Formula  Symmetry  System  Method  Remark  Result  observed
Tl2TeI4  I4/mmm  -  r²SCAN+rVV10  -  mean atomic volume 41.2 A^3/atom  -
zirconium nitride fluoride  R-3m  -  r²SCAN+rVV10  -  ρ 5.30 g/cc; decomposition energy (negative if stable) 128 meV atom⁻¹; atomisation energy per atom 6.65 eV/atom  -
CsCl-type thallium monochloride  -  neutral Cl vacancy defect (v(Cl)), Cl-rich  r²SCAN+rVV10  -  E_f 3.47 eV  -
cubic perovskite strontium metasilicate  -  substitutional P impurity at the Si site (P(Si))  the study of a defect (r²SCAN, against HSE06's band edges)  -  defect formation energy E_f (EF at midgap, most favorable chemical potentials) 2.43 eV  -
TlBiF8  P-1  -  r²SCAN+rVV10  or more  maximum eigenvalue of the hole effective-mass tensor 50 m₀  -
TaSi2  Cmcm  -  r2SCAN  -  calculated VBM–CBM gap 0.00 eV  TaSi2 (P6222): band gap 0 eV (a metal, no gap)
+2%-strained Pt/Ru(0001) surface at 10000 Pa and 250 °C  -  -  Ours   (PBE)  counted from water less hydrogen  O adsorbate energy 1.84 eV  -
yttrium(III) fluoride  P6_3/m  (11-20) facet  r2SCAN  -  surface energy σ 0.58 J m-2  -
pyrochlore LHO  -  -  r2SCAN  -  enthalpy of formation -3.85 eV/atom  -
BaRu2Al9  P6/mmm  -  r2SCAN  -  total magnetic moment per atom 0.00 μ_B/atom  -
scandium oxysulphide  P-3m1  -  r²SCAN+rVV10  -  enthalpy of formation -3.39 eV/atom  Sc2O2S (hexagonal, P63/mmc): formation enthalpy -1828 kJ/mol (298 K)
Pb5O4I2  C2/m  -  r2SCAN  -  r2SCAN-calculated ε_inf 6.16  -